Computed values

LiInBr$_{4}$ in Cmmm; PBE0; calculated smallest direct gap 3.377 eV
WSTe in Cm; PBE+D3(BJ); lattice constant a 13.57 Å; lattice constant b 3.335 Å; lattice constant c 10.28 Å; density 8.861 g/cm³; mean distance to the nearest neighbour 2.502 Å; β of the conventional cell 123.9 °